Simulation summary

- Ga$_{13}$CN (No. 160): PET-OMat-S (machine-learned potential) (remark: doubtful: the cell and its end members may not have kept one structure) ΔE$_{mix}$ vs. R$\bar{3}$m Ga$_{13}$C$_{2}$ and R$\bar{3}$m Ga$_{13}$N$_{2}$ -2.600 meV per atom